WMoS4 in P-3m1, neutral W vacancy, 48-atom cell; PBE+D3(BJ); calculated HOMO-LUMO gap: 0.000 eV
CdZnSeTe in R3m; PBE; calculated HOMO-LUMO gap: 0.052 eV